Computed values

## Mn2Li5Ga [Pbam]
PBEsol results
bulk modulus: 31 GPa

## tetragonal Sc₈Si [I4/mmm, tetragonal], constrained to the Hf₈Si lattice
MACE-MPA-0 (machine-learned potential) results
elastic constant C44: 53.91 GPa
Poisson's ratio (Hill average): 0.300
longitudinal speed of sound in a polycrystal: 5.958 km/s
transverse speed of sound in a polycrystal: 3.187 km/s
elastic Debye temperature: 384.8 K

## Be2F3I [Cm], +1% uniaxial strain along [010]
mBEEF results
calculated band gap: 5.55 eV

## Ru4Rh2NiAl7 [C2/m]
PBEsol results
volume: 12.9 Å³/atom

## CoIrPt4Al8 [C2/m]
r²SCAN results
density of states within about 0.4 eV of the Fermi level: 0.173 states/eV per atom

## monoclinic WSe₃O₁₂ [C2, monoclinic], +2% [001] uniaxial strain
HSE06 results
lattice constant a: 9.605 Å
lattice constant b: 7.856 Å
lattice constant c: 4.661 Å
density: 6.600 g/cm³
mean distance to the nearest neighbour: 1.788 Å
shortest distance from O to its first shell of neighbours: 1.724 Å

## tetragonal MoV₃C₄ [I4/mmm, tetragonal]
PBEsol results
formation energy: -0.38 eV/atom

## Sn2GePb [I-42d]
LDA results
density of states within about 0.2 eV of the Fermi level: 0.132 states/eV per atom